Simulation summary

r²SCAN+rVV10 gives Cs₂SnTe₃ (No. 14) an atomic volume of 46 Å^3/atom. r²SCAN predicts that GdBiCr₂O₆ (No. 26) has an atomic volume of 11 Å^3/atom. r²SCAN+rVV10 predicts that KNaV₂Mo₂O₁₂ (No. 1) has an atomic volume of 13 Å^3/atom. HSE06 gives Al₂CS (No. 164) an atomic volume of 17 Å^3/atom. r²SCAN+rVV10 predicts that Sc₂IrIn (No. 225) has an atomic volume of 19 Å^3/atom. r²SCAN+rVV10 gives magnesium bismuthate (No. 136) an atomic volume of 13 Å^3/atom. r²SCAN+rVV10 gives ZnGa₂SnAs₄ (No. 82) an atomic volume of 24 Å^3/atom. r²SCAN+rVV10 predicts that SnBi₆Sb₂Se (No. 160) has an atomic volume of 33 Å^3/atom. r²SCAN+rVV10 predicts that Ga₄GeSe₄ (No. 82) has an atomic volume of 24 Å^3/atom. r²SCAN+rVV10 gives HgGeS (No. 11) an atomic volume of 24 Å^3/atom. PBEsol predicts that WAlGe (No. 153) has an atomic volume of 15 Å^3/atom. r²SCAN+rVV10 gives PbReO₃F₃ (No. 146) an atomic volume of 13 Å^3/atom. r²SCAN predicts that NiIr₂Sn₃ (No. 187) has an atomic volume of 18 Å^3/atom. r²SCAN gives Cu₃Hg₂Ga₃Ge₄Te₁₆ (No. 81) an atomic volume of 31 Å^3/atom. r²SCAN+rVV10 gives Na2S3 (C2/c) an atomic volume of 21 Å^3/atom. r²SCAN+rVV10 predicts that PrYTe2 (R-3m) has an atomic volume of 31 Å^3/atom.